First-principles data

## (101) face of alpha-cristobalite SiO2 carrying 4.9 hydroxyls per square nanometre as single silanols, C atom (in C3H7AlO; bonded to H, O and 2 C) of the adsorbed product of the step O-AlMe(OiPr)* + H → O-Al(OiPr)* + CH4 (earlier: AlMe2(OiPr) monomer binds at O-H and loses Me as CH4), at a coverage of 0.61/nm²
r²SCAN on r²SCAN+rVV10 geometries results
remark: the product may have lower forms
Bader charge on C in the ground state: 0.54 e
atoms-in-molecules (AIM) charge on C with the core vacancy present and its charge counted: -0.56 e
adsorbate Bader electron gain in the core-hole state (overstates charge transfer): 0.10